## FeLuO3 (space group R3c)
r2SCAN results
total magnetic moment per atom: 0.0 μB per atom
measured: FeLuO3 (orthoferrite, Pnma): saturation moment per atom = 0.0108 μB (in a saturating field, weak ferromagnetic moment of canted antiferromagnet)